According to DFT (PBEsol), the (100) face of MoP2 (molybdenum diphosphide) in Cmc2_1, No. 36 (9.4 Å film) has a N(E) within ~0.2 eV of E_F of 0.582 states/eV per atom. According to revPBE, the (100) face of WMoSi4 in C2/m, No. 12 (3.9 Å film) has a N(E) within ~0.2 eV of E_F of 1.099 states/eV per atom. According to DFT-LDA, a (0001)-oriented slab of La (lanthanum) (about 12 Å thick, with Y for the outermost La) has a N(E) within ~0.2 eV of E_F of 1.752 states/eV per atom. According to DFT (PBE), the (100) surface of Y2AlSi2 in Immm (4.1 Å film) (remark: doubtful) has a N(E) within ~0.2 eV of E_F of 0.476 states/eV per atom.